DFT results

Crystal	Symmetry	Method	Result
Rh2Ge3Te3	R-3	r2SCAN+rVV10	theoretical energy band gap 0.45 eV
CsBrCl4	I4/mcm	r2SCAN+rVV10	theoretical E<sub>P</sub> at the smallest direct gap 0.00 eV